{"formula": "O2 adsorbate on TiN(111) with a mixed O/O-H termination (2:1) that completely fills the next-layer N sites", "case": "coverage 1.08 per nm², intact", "xc": "rev-vdW-DF2", "remark": "an idealized termination; at best metastable, as a reacted form is lower in r2SCAN+rVV10; a bond of the surface opens", "shortest bond from adsorbate O to surface Ti [Å]": 1.82}